{"formula": "Al/Ta co-doped tetragonal ZrO₂ (P42/nmc) with 6.25% Al and 6.25% Ta on the cation sites", "case": "epitaxial constraint: polar phase (001), biaxial strain 0%, orientation of lowest energy for this phase, 1 SQS, Zr₂₈Al₂Ta₂O₆₄", "xc": "r²SCAN+rVV10", "d_mean(Al), bond length [Å]": 1.808}